We ran HSE06, on the structure from r²SCAN+U on Fe$_2$O$_2$(TeO$_3$) (P2$_1$/c) and found that its optical permittivity ε$_{opt}$ is 5.03.
We ran r²SCAN+rVV10 on trisodium phosphate (Pmn2$_1$) and found that its volume per atom is 13 Å^3/atom.